Calculations on AgAuSn8 (space group No. 21) with PET-OMat-S (machine-learned potential) yield a shear modulus (Hill average) of 7.98 GPa, a Young's modulus (Hill average) of 22.72 GPa, a Poisson's ratio (Hill average) of 0.423, a longitudinal speed of sound in a polycrystal of 2.760 km/s, a transverse speed of sound in a polycrystal of 1.008 km/s and an elastic Debye temperature of 114.3 K.

With r²SCAN, we obtain for a nanosheet of iron(II) bromide (biaxially strained in plane by +2%) (remark: without LO-TO splitting) a top optical phonon of 224 cm⁻¹.

Calculations on vanadium nitride (space group No. 216) with LDA yield a density of states within about 0.2 eV of the Fermi level of 0.952 states/eV per atom and a mean Fermi velocity of 2.511 10⁵ m/s.

With GGA-PBEsol, we obtain for strontium sulfite (space group No. 11) (remark: without LO-TO splitting) a top optical phonon of 941 cm⁻¹.

Calculations on 2H-tin disulfide (shear strain of +0.75% between the [11-20] and [0001] directions) with HSE06@PBE (remark: doubtful: the k-points may have missed a band edge, or a crossing of bands) yield a computed band gap of 2.06 eV. In experiments on unstrained SnS2 (hexagonal, P-3m1), the band gap is 2.3 eV.

Calculations on SrCa2F6 (space group No. 139) ((001) plane strained biaxially by +1%) with PBE0 yield a computed smallest direct gap of 9.764 eV.

Calculations on Ti2VCN2 (space group P-3m1) with GFN1-xTB (tight binding) yield a volume of 8.8 Å³ per atom.

With LDA, we obtain for monoclinic zirconia ((001) plane strained biaxially by +3%) (remark: doubtful) a hole mass (harmonic mean over directions) of 2.302 m_e.